DFT results

Within rMGGAC, CsAcTeSe [R3m, No. 160] (-1% [11-20] uniaxial strain) is found to have a theoretical energy gap of 2.68 eV.
Within rSCAN, B<sub>3</sub>AlAsSb<sub>3</sub> [R3m, No. 160] is found to have a theoretical energy gap of 0.00 eV.
PtSeTe [P-3m1, No. 164] (-2.25% [1-100] uniaxial strain) was studied in BEEF-vdW, where its theoretical energy gap equals 0.00 eV.
CsAuF<sub>6</sub> [R-3, No. 148] ((10-10) plane strained biaxially by -1%) was studied in HSE06, where its theoretical energy gap equals 4.52 eV.
ordered TlOCl<sub>0.5</sub>I<sub>0.5</sub> [Pmm2, No. 25] ((001) plane strained biaxially by +3.6%) was studied in r2SCAN (remark: doubtful: the gap is so narrow that the bands may be crossed or inverted), where its theoretical energy gap equals 0.13 eV.
Within DD-r2SCANH, SrCa2Se3 [Immm] is found to have a theoretical energy gap of 3.72 eV.
Ba2MgCdAu4Zn4 [C2/m] (on the lattice of Ba2MgInAu4Zn4) was studied in vdW-DF2, where its theoretical energy gap equals 0.00 eV.
Ta<sub>6</sub>CN<sub>5</sub> [Amm2, No. 38] was studied in HSEsol, where its theoretical energy gap equals 0.00 eV.
BaNbP<sub>2</sub>O<sub>8</sub> [C2/m, No. 12] was studied in HSE06 (remark: doubtful: a missing or small moment may come from starting with too little spin, or none), where its theoretical energy gap equals 0.00 eV.
Within LDA, ordered Ba<sub>0.5</sub>Sr<sub>0.5</sub>Ge<sub>2</sub>As<sub>2</sub> [P2/m, No. 10] is found to have a theoretical energy gap of 0.00 eV.
Within PBE0, CaZn<sub>2</sub>As<sub>2</sub> [P-3m1, No. 164] is found to have a theoretical energy gap of 1.86 eV.
Within HISS, NbPd<sub>2</sub>Al [P4/mmm, No. 123] (P = 4 GPa) is found to have a theoretical energy gap of 0.00 eV.
Sr2SbBr [I41/amd] was studied in optB88-vdW, where its theoretical energy gap equals 0.94 eV.
Ag<sub>2</sub>Ni<sub>5</sub> [I4/mmm, No. 139] was studied in PBEsol, where its theoretical energy gap equals 0.00 eV.
SrCaBiBr [R3m, No. 160] was studied in r2SCAN, where its theoretical energy gap equals 1.04 eV.
Within LDA, ordered BCl<sub>1.5</sub>I<sub>1.5</sub> [P-6, No. 174] (remark: doubtful: it relaxed to a cell whose proportions differ from the given one's by over 8%) is found to have a theoretical energy gap of 2.49 eV.
TiPt2Se6 [P-3m1] was studied in HSE06+D3(BJ), where its theoretical energy gap equals 0.00 eV.
Within HSE06, GaAl2P3 [P3m1] (-0.8% uniaxial strain along [0001]) is found to have a theoretical energy gap of 2.21 eV.
Na<sub>2</sub>S<sub>2</sub>O<sub>5</sub> [P2<sub>1</sub>/m, No. 11] was studied in HSE06, where its theoretical energy gap equals 4.63 eV.
MgCd5S2Te4 [P3m1] (at 6 GPa) was studied in revM06, where its theoretical energy gap equals 2.52 eV.
Within LDA, CoSi [C2/m] is found to have a theoretical energy gap of 0.00 eV.
Within HSE06, Ga2SeS3 [P1] is found to have a theoretical energy gap of 1.86 eV.
YAlSi [P-6m2, No. 187] was studied in r2SCAN, where its theoretical energy gap equals 0.00 eV.
Within GLLB-SC, ZnHfN<sub>2</sub> [P3m1, No. 156] (+4.5% [0001] uniaxial strain) is found to have a theoretical energy gap of 3.41 eV.